Calculated properties

formula; space group; system; method; result
rhombohedral TaHfCN; R3m; -; DFT-PBEsol; "basal-plane resistivity scaling figure of merit (ρ0λ) 7.633 10⁻¹⁶ Ω m²; ρ0 × λ (∥ c) 12.95 10⁻¹⁶ Ω m²"
tetragonal Pt2Ge; I4/mmm; -; DFT-r2SCAN; "basal-plane resistivity scaling figure of merit (ρ0λ) 16.73 10⁻¹⁶ Ω m²; ρ0 × λ (∥ c) 6.857 10⁻¹⁶ Ω m²"
NiLi3; P4/mmm; on the lattice of NiAu3; DFT-PBEsol; "basal-plane resistivity scaling figure of merit (ρ0λ) 9.611 10⁻¹⁶ Ω m²; ρ0 × λ (∥ c) 14.10 10⁻¹⁶ Ω m²"
platinum; -; +3% [111] uniaxial strain, lateral dimensions fixed; SCAN+rVV10; "basal-plane resistivity scaling figure of merit (ρ0λ) 3.444 10⁻¹⁶ Ω m²; ρ0 × λ (∥ c) 3.986 10⁻¹⁶ Ω m²; E_strain 12.77 meV atom⁻¹; σ_uniaxial (tensile > 0) 9.271 GPa"
Ca4SnAs; P4/mmm; -; DFT-PBEsol; "basal-plane resistivity scaling figure of merit (ρ0λ) 36.57 10⁻¹⁶ Ω m²; ρ0 × λ (∥ c) 27.30 10⁻¹⁶ Ω m²; Voigt-Reuss-Hill Poisson ratio ν_VRH 0.257; polycrystalline longitudinal sound velocity 4.594 km/s; aggregate shear-wave velocity VS 2.627 km/s; elastic Debye temperature θD 276.5 K"
hexagonal ZrAuAl; P-6m2; -; r²SCAN+rVV10; "basal-plane resistivity scaling figure of merit (ρ0λ) 16.96 10⁻¹⁶ Ω m²; ρ0 × λ (∥ c) 10.76 10⁻¹⁶ Ω m²"
tetragonal LaCuP; I4_1md; -; DFT-PBEsol; "basal-plane resistivity scaling figure of merit (ρ0λ) 18.13 10⁻¹⁶ Ω m²; ρ0 × λ (∥ c) 20.76 10⁻¹⁶ Ω m²; Voigt-Reuss-Hill Poisson ratio ν_VRH 0.236; polycrystalline longitudinal sound velocity 5.374 km/s; aggregate shear-wave velocity VS 3.159 km/s; elastic Debye temperature θD 388.8 K"
tetragonal Ti3Ni; P4/mmm; lattice parameters set to Zr3Ni values; DFT-PBEsol; "basal-plane resistivity scaling figure of merit (ρ0λ) 12.30 10⁻¹⁶ Ω m²; ρ0 × λ (∥ c) 12.97 10⁻¹⁶ Ω m²"
hexagonal SrPtAs; P-6m2; -; DFT-r2SCAN; "basal-plane resistivity scaling figure of merit (ρ0λ) 11.51 10⁻¹⁶ Ω m²; ρ0 × λ (∥ c) 42.81 10⁻¹⁶ Ω m²; ΔE (vs. P63/mmc phase) -4.26 meV atom⁻¹"
W2IrPt; P4/mmm; -; DFT-r2SCAN; "basal-plane resistivity scaling figure of merit (ρ0λ) 7.665 10⁻¹⁶ Ω m²; ρ0 × λ (∥ c) 18.59 10⁻¹⁶ Ω m²; ΔE (vs. Pmm2 phase) 42.12 meV atom⁻¹"
tetragonal LaScGa2; P4/mmm; -; WC; "basal-plane resistivity scaling figure of merit (ρ0λ) 15.14 10⁻¹⁶ Ω m²; ρ0 × λ (∥ c) 25.96 10⁻¹⁶ Ω m²"
Sc2Y; I4/mmm; -; DFT-PBEsol; "basal-plane resistivity scaling figure of merit (ρ0λ) 9.087 10⁻¹⁶ Ω m²; ρ0 × λ (∥ c) 16.65 10⁻¹⁶ Ω m²"
tetragonal RuPt3; I4/mmm; -; DFT-r2SCAN; "basal-plane resistivity scaling figure of merit (ρ0λ) 5.056 10⁻¹⁶ Ω m²; ρ0 × λ (∥ c) 9.269 10⁻¹⁶ Ω m²"
tetragonal Cu3Pt; I4/mmm; -; DFT-PBEsol; "basal-plane resistivity scaling figure of merit (ρ0λ) 10.16 10⁻¹⁶ Ω m²; ρ0 × λ (∥ c) 8.137 10⁻¹⁶ Ω m²"
tetragonal Ba2SrIn; P4mm; -; DFT-r2SCAN; "basal-plane resistivity scaling figure of merit (ρ0λ) 22.45 10⁻¹⁶ Ω m²; ρ0 × λ (∥ c) 35.22 10⁻¹⁶ Ω m²"
tetragonal Rh3Mg2In; P4/mmm; -; DFT-PBEsol; "basal-plane resistivity scaling figure of merit (ρ0λ) 9.663 10⁻¹⁶ Ω m²; ρ0 × λ (∥ c) 12.80 10⁻¹⁶ Ω m²; Voigt-Reuss-Hill Poisson ratio ν_VRH 0.281; polycrystalline longitudinal sound velocity 5.257 km/s; aggregate shear-wave velocity VS 2.902 km/s; elastic Debye temperature θD 388.8 K"
NbRh2Cu; P4/mmm; on the lattice of ZrRh2Cu; DFT-PBEsol; "basal-plane resistivity scaling figure of merit (ρ0λ) 21.29 10⁻¹⁶ Ω m²; ρ0 × λ (∥ c) 23.73 10⁻¹⁶ Ω m²"
tetragonal CsC2; I4/mmm; -; DFT-r2SCAN; "basal-plane resistivity scaling figure of merit (ρ0λ) 625.8 10⁻¹⁶ Ω m²; ρ0 × λ (∥ c) 7.793 10⁻¹⁶ Ω m²"
hexagonal MoRu2Ni; P-6m2; at a pressure of 4.5 GPa; DFT-PBEsol; "basal-plane resistivity scaling figure of merit (ρ0λ) 5.332 10⁻¹⁶ Ω m²; ρ0 × λ (∥ c) 6.189 10⁻¹⁶ Ω m²"
trigonal NiCu2Al3; P-3m1; -; DFT-PBEsol; "basal-plane resistivity scaling figure of merit (ρ0λ) 11.78 10⁻¹⁶ Ω m²; ρ0 × λ (∥ c) 12.91 10⁻¹⁶ Ω m²; Voigt-Reuss-Hill Poisson ratio ν_VRH 0.314; polycrystalline longitudinal sound velocity 6.238 km/s; aggregate shear-wave velocity VS 3.246 km/s; elastic Debye temperature θD 467.0 K"
CaPd2Sb; R-3m; on the lattice of SrPd2Sb; DFT-PBEsol; "basal-plane resistivity scaling figure of merit (ρ0λ) 11.29 10⁻¹⁶ Ω m²; ρ0 × λ (∥ c) 55.56 10⁻¹⁶ Ω m²"
hexagonal TiCuIn; P6_3/mmc; -; DFT-PBEsol; "basal-plane resistivity scaling figure of merit (ρ0λ) 24.49 10⁻¹⁶ Ω m²; ρ0 × λ (∥ c) 4.473 10⁻¹⁶ Ω m²; Voigt-Reuss-Hill Poisson ratio ν_VRH 0.294; polycrystalline longitudinal sound velocity 5.051 km/s; aggregate shear-wave velocity VS 2.727 km/s; elastic Debye temperature θD 358.5 K"
RhZn2Ga; P4/mmm; -; DFT-r2SCAN; "basal-plane resistivity scaling figure of merit (ρ0λ) 8.113 10⁻¹⁶ Ω m²; ρ0 × λ (∥ c) 8.067 10⁻¹⁶ Ω m²"
LaRuCoAs2; I-4m2; -; DFT-PBEsol; "basal-plane resistivity scaling figure of merit (ρ0λ) 23.23 10⁻¹⁶ Ω m²; ρ0 × λ (∥ c) 17.29 10⁻¹⁶ Ω m²; Voigt-Reuss-Hill Poisson ratio ν_VRH 0.303; polycrystalline longitudinal sound velocity 4.731 km/s; aggregate shear-wave velocity VS 2.514 km/s; elastic Debye temperature θD 320.2 K"